DFT results

AcKSeTe (space group R3m) by DFT (r2SCAN) -> lattice constant a 4.705 Å, lattice constant c 23.83 Å